Computed values

| Compound | System | Functional | Remark | ²⁷Al isotropic hyperfine coupling constant [MHz] | ²⁷Al anisotropic hyperfine constant b (A∥ = a + 2b) [MHz] |
|---|---|---|---|---|---|
| α-Al2O3 | oxygen divacancy (V_O–V_O), charge -1, spin 1/2, about Ci symmetry, nucleus: Al with 6 O at 1.84 to 1.98 Å, 5.52 Å from the atom with the most spin, mean of 2 alike | HSE06 | the isotropic part lacks core polarization | 16.1 | 0.65 |
| AlN | As substituting for Al, charge -3, spin 1/2, about C1 symmetry, nucleus: Al with 4 N at 1.86 to 1.90 Å, 4.8 Å from the atom with the most spin | DD-PBE0 on HSE06 geometries | this charge is never the stable one; the isotropic part lacks core polarization | 16.9 | 1.44 |